Computed values

N_i in the interfacial region of Si4O5N2 on Si(001) (1.5 Å into the Si from interface 2, bonded to 3 Si at charge +1, bonded to 2 Si at charge -1) was studied in r2SCAN (remark: one site in one model; includes a wider rearrangement of the stack; its rebonding leaves an atom further out short of a bond; the same calculation in HSE06 missed its lab check), where its energy of the 0/-1 charge transition level above the valence-band maximum of silicon equals 0.57 eV.

bare α-Al2O3(1-102) (1.22 nm² cell) was studied in r²SCAN+rVV10, where its valence band maximum of the slab's upper half relative to vacuum equals -6.56 eV and its lowest unoccupied state in the upper half of the slab, referenced to the vacuum level equals -1.76 eV.

an excess Na atom in non-crystalline GeS2 (charge +1, Fermi level at mid-gap, mean over cells' lowest sites) was studied in r²SCAN+rVV10 on r²SCAN geometries (remark: not checked against measurements; a learned potential made the glass; the guest binds to a flaw of the glass in some cells; the glass settled further in some cells), where its insertion energy relative to bulk Na equals -1.94 eV and its formation energy with μ_Na set to the energy of an isolated Na atom equals -3.08 eV.

H2 adsorbed on the mixed aluminum/cobalt-terminated (110) face of CoAl already carrying 14.3 aluminum adatoms per square nanometer (0.91 nm² cell) was studied in optB88-vdW//rev-vdW-DF2 (remark: the same calculation in rev-vdW-DF2 missed its lab check on clean surfaces; an adsorbed state may be short-lived; it may split as it lands), where its change in adsorption energy relative to the clean surface (positive = weaker binding) equals -0.01 eV.

a freestanding Hf0.5Zr0.5O2 membrane with (-111) faces and 6 cation layers, derived from the monoclinic P21/c polymorph (Hf and Zr in alternate planes, bare, doped with 1 La for Hf and 1 F for O per 44 Å² cell, dopants in the second cation layer) was studied in LDA on r²SCAN+rVV10 geometries (remark: the same calculation in r2SCAN+rVV10 missed its lab check), where its segregation energy E_seg relative to the centre of the film (negative if favourable) equals -0.060 eV per La.

the reaction of adsorbed HCOOH with adsorbed I to give adsorbed HCOO and adsorbed HI on Mo(110) pre-covered with 5.3 I atoms per nm² (1.12 nm² cell) was studied in optB88-vdW//rev-vdW-DF2 (remark: the same calculation in rev-vdW-DF2 missed its lab check on clean surfaces' barriers; the layer rearranges into a higher form than its reference, and a lower one may exist), where its transition-state energy relative to the separately adsorbed reactants equals 1.28 eV, its Ea,rev (from separately adsorbed products) equals 0.68 eV and its transition-state destabilization relative to the clean surface, both energies referenced to the gas (positive = less stable) equals 1.78 eV.

Tc on In's site in bixbyite In2O3 (space group Ia-3) (charge +2, spin 1, on the In site with 6 O at a mean 2.19 Å, about C2 symmetry, nucleus: In with 6 O at 2.12 to 2.31 Å, 3.38 Å from the atom with the most spin, mean of 2 alike) was studied in HSE06, where its e²Qq/h of ¹¹⁵In equals 131 MHz, its EFG asymmetry parameter η equals 0.81, its ∫(ρ↑ − ρ↓) dV over the atom's Voronoi cell equals 0.008 electrons, its s-orbital spin population in the atom's PAW sphere equals 0.005 electrons, its site-projected net spin of p character (PAW sphere) equals 0.004 electrons and its Nd↑ − Nd↓ in the atom's PAW sphere equals 0.001 electrons.

a bilayer of MoSiGeN4 (N-Si-N-Mo-N-Ge-N from the bottom) in AbBcBbA AcCbCcA stacking (sites lettered from the bottom, anions in capitals) was studied in optB86b-vdW (remark: not checked against measurements), where its energy relative to AbBcBbA BaAcAaB stacking equals 80.06 meV per unit cell, its vertical distance between the nearest atomic planes of adjacent layers equals 3.419 Å and its electrostatic potential difference (vacuum above minus vacuum below) equals -1039.6 mV.

a freestanding Hf0.5Zr0.5O2 membrane with (011) faces and 8 cation layers, derived from the monoclinic P21/c polymorph (Hf and Zr in alternate planes, with 1 HF taken up on each face per 38 Å² cell) was studied in r²SCAN+rVV10 (remark: the same calculation in HSE06 missed its lab check; sensitive to the arrangement of H; the k-mesh can miss a band edge), where its ionisation energy I from bulk Ev at the face with higher E_vac equals 7.63 eV and its bulk-referenced ionization potential on the side with the lower vacuum level equals 7.56 eV.

a BaTiO3-based perovskite alloy with 4 Na on the Ba sublattice and 4 Nb on the Ti sublattice per 8 formula units (one quasi-random cell, stress-free, space group Cc, pseudocubic axes a ≤ b ≤ c) was studied in PBEsol on r²SCAN+rVV10 geometries (remark: not checked against measurements), where its avg. Ba Born effective charge (BEC, aa component) equals 2.70 e, its average Born effective charge of Ba along the b axis equals 2.68 e, its mean Z*cc(Ba) equals 2.68 e, its avg. Na Born effective charge (BEC, aa component) equals 1.16 e, its average Born effective charge of Na along the b axis equals 1.20 e and its mean Z*cc(Na) equals 1.20 e.

Within r²SCAN+rVV10, the etch step (*O)2SiF2 + ClF3(g) → (*O)SiF3 + *OClF2 (ClF3 breaking the Si-O back bond) on SiO2(0001) (α-quartz) bearing 9.7 F nm⁻² (1.44 nm² cell) (remark: not checked against measurements) is found to have a reaction energy from the separated reactants to the product, at the best site found of 0.15 eV.

Within DD-PBE0 on HSE06 geometries, the point defect Ag_Zr in monoclinic zirconium dioxide (charge 0, spin 1/2, about C1 symmetry, nucleus: O with 2 Zr at 2.08 to 2.12 Å and 1 O at 2.36 Å, with the most spin) (remark: a lower, rearranged state exists) is found to have a ¹⁷O isotropic hyperfine coupling constant of -40.1 MHz, an axial component of the ¹⁷O hyperfine tensor, (A∥ − A_iso)/2 of -116 MHz, a ¹⁷O quadrupole coupling constant of -12.9 MHz and a ∫(ρ↑ − ρ↓) dV over the atom's Voronoi cell of 0.767 electrons.

Ga_Zn-doped Zn2SnO4 (P4122) at 6.25% site fraction, 1.5×10²¹ Ga/cm³ (periodic array of neutral dopants, site beside 6 O, at the undoped r2SCAN lattice, site symmetry 2, no spin-orbit coupling) was studied in r2SCAN (remark: not checked against measurements; another form is close in energy, and other methods may prefer it), where its electron Fermi energy referenced to the conduction band edge equals 1.387 eV.

gaseous Al(GeH3)Cl2 (name: dichloro(germyl)aluminium) was studied in binary-encounter-Bethe (BEB) theory on G0W0 levels//ωB97X-D3(BJ) (remark: not checked against measurements), where its total electron ionization cross section at 100 eV equals 13.4 Å², its total electron ionization cross section at 200 eV equals 9.97 Å², its total electron ionization cross section at 500 eV equals 5.55 Å² and its total electron ionization cross section at 1000 eV equals 3.29 Å².

The band of the C-C stretch of CH3 bonded to C (mixed with the rock of CH3 bonded to C; N-C stretch of CH2 bonded to C and N; the lower in wavenumber of 2 such; 3 modes per cell) at the reacting site after the step Ge-H* + Hf(NEtMe)4 → Ge-Hf(NEtMe)3* + HNEtMe on dimerized Ge(100) slab (2×1 reconstruction, one terminal H per dimer atom) (1.3 nm² cell) was studied in rev-vdW-DF2 (remark: not checked against measurements; the product may have lower forms), where its surface-normal component of the infrared intensity per cell equals 9.6 km/mol.

An ordered alloy with Y on 1 of 16 Ru sites in ruthenium (Ru) (space group P63/mmc) (neutral Ru15Y cell of symmetry P-6m2, in tension along [0001], other stresses relaxed) was studied in r2SCAN (remark: run without spin, though a magnetic state lies lower at the highest stress), where its Cauchy stress at 1% tensile strain equals 4.22 GPa, its Cauchy stress at 2.5% tensile strain equals 10.1 GPa, its Cauchy stress at 5% tensile strain equals 18.3 GPa, its Cauchy stress at 7.5% tensile strain equals 24.0 GPa, its Cauchy stress at 10% tensile strain equals 26.8 GPa and its Cauchy stress at 12.5% tensile strain equals 27.8 GPa.

The Si_Ga–V_Ga pair in α-gallium nitride (net spin 2 μB at charge 0 and 1 μB at charge -1) was studied in HISS (remark: the spin is unsure; such values missed their lab check), where its PL FWHM (0 K, electron capture, initial charge 0) equals 0.45 eV and its emission bandwidth at 0 K for hole capture by a center of charge -1 equals 0.43 eV.

the wet-etch step in which aqueous OH⁻ breaks the Si-O bond of SiH3-OSiH3 (a cluster representing HSQ) (3 further explicit waters, etchant at 1 mol/L, associative path) was studied in r²SCAN-D4/SMD//B3LYP-D4 (remark: this method missed its lab check), where its ΔG‡(25 °C, largest rise from reactants or any earlier minimum) equals 28.4 kJ mol⁻¹ and its base-10 logarithm of the per-bond Eyring rate in s⁻¹ at 25 °C and an etchant concentration of 1 mol L⁻¹ equals 7.8.

The point defect Rh_Ga in monoclinic gallium(III) oxide (on the Ga site with 6 O neighbours at a mean 2.00 Å, net spin 1 μB at charge +1 and 0 μB at charge 0) was studied in HSE06 (remark: such values missed their lab check), where its lattice relaxation energy in charge state +1, starting from the relaxed structure of charge state 0 equals 0.75 eV, its HR factor, q = +1, starting at the q = 0 geometry equals 12, its effective phonon frequency ħΩ for charge state +1 in the +1/0 configuration coordinate diagram equals 53 meV, its lattice relaxation energy in charge state 0, starting from the relaxed structure of charge state +1 equals 0.77 eV, its HR factor, q = 0, starting at the q = +1 geometry equals 13 and its effective phonon frequency ħΩ for charge state 0 in the +1/0 configuration coordinate diagram equals 53 meV.

Within rev-vdW-DF2//r²SCAN+rVV10, the etch step *Al + *OH + HBr(g) → *Al-Br + H2O(g) (HBr turning OH into H2O) on OH/H2O-terminated AlN(0001) (3:1 ratio, all topmost Al sites occupied) (1.00 nm² cell) (remark: not checked against measurements; includes a rearrangement after desorption; other bonds change too; the polar slab has an unscreened field; the surface is metastable, as it has a lower form) is found to have an energy required to desorb the volatile reaction product of 0.23 eV.

Within HSE06 ΔSCF on r²SCAN geometries, the Ba_Hf–F_O pair in monoclinic hafnia (space group P21/c) (charge -3, on the O site with 3 Hf at 2.04 to 2.14 Å, atom: F with 2 Hf at 2.04 to 2.28 Å, 3 O at 2.26 to 2.58 Å and 1 Ba at 2.51 Å, part of the defect) (remark: such values missed their lab check, which had only other elements) is found to have a F 1s binding energy minus that of fluorine substituting for oxygen in charge state +1 of -2.01 eV.

Within r2SCAN, the Al_Si–F_O pair in hafnon (hafnium silicate) (charge 0, Cs symmetry, atom: the defect's Al, with 3 O and 1 F as neighbours) is found to have a single-atom spring constant k_max along the stiffest direction with all other atoms clamped of 48.6 eV/Å², an on-site force constant along the intermediate principal axis (all other atoms fixed) of 29.4 eV/Å² and a smallest eigenvalue of the on-site force-constant matrix with all other atoms held fixed of 20.4 eV/Å².

Within LAK on r²SCAN geometries, an O atom (bonded to 2 In and 2 Zn; to 1 In and 2 Zn without the defect; 2.77 Å from the defect) at interstitial H (charge -1; as H on metal; nearest metals In at 1.9 Å, In at 2.0 Å, Zn at 2.7 Å, In at 2.9 Å and In at 3.5 Å) in amorphous In-Zn oxide (In:Zn = 5:1) (remark: such values missed their lab check; a learned potential made the glass; usually not the lowest form at this charge; includes a lasting rearrangement of the glass) is found to have an oxygen-17 quadrupolar coupling C_Q of -1.29 MHz.

Within HSE06, the point defect B_O in zirconium silicate (ZrSiO4) (space group I41/amd) (remark: a charge may not be stable) is found to have an emission bandwidth at 300 K for hole capture by a center of charge +2 of 0.95 eV.